formula, space group, case, measured, theory, calculated energy band gap [eV]
triclinic ordered CdAs0.75P1.25, P1, -, -, PBEsol, 1.24
trigonal ordered Hf0.25Zr0.75S0.25Te1.75, P3m1, +1.6% biaxial strain in the (0001) plane, -, optB88-vdW, 0.00
monoclinic GaNbO4, C2/m, -, -, SCAN, 4.05
SnS, P-6m2, -, SnS (orthorhombic distorted rocksalt): band gap 1.1 eV, vdW-DF-cx, 0.00
tetragonal Cl2CsILi2, I-42m, -, -, MS2, 5.18
Al6AsP5, Cm, -, -, r2SCAN, 1.87
orthorhombic AlAsGa2P2, Pmm2, -, -, TM, 1.30
chalcopyrite CdSnP2, I-42d, "+2% biaxial strain in the (100) plane, other dimensions held", "unstrained CdSnP2 (chalcopyrite, I-42d): band gap 1.17 eV (direct, lowest interband transition A)", HSE06, 1.02
CdSr2O3, C2/m, -, -, mBJ, 3.94
cubic F6PdTa, Fm-3m, at 6 GPa, -, PBEsol+DMFT, 1.55
monoclinic C7H8As2O2, Cc, -, -, HSE06+D3, 1.57
tetragonal C4CoCsO4, I-4, -, -, DD-r2SCANH, 6.76
C2H5N7O4, P21/c, at 0.5 GPa, -, HSE06+D3(BJ), 3.42
C54 TiSi2, Fddd, +2.25% shear strain between [100] and [001], "unstrained TiSi2 (face-centred orthorhombic, Fddd): band gap 0 eV (a metal, no gap)", SCAN, 0.00
hexagonal MoP2V, P-6m2, -, -, HSE06, 0.00
orthorhombic ordered Mg0.4Zn0.6Te, Imm2, -, -, GW (G0W0 from r2SCAN), 2.88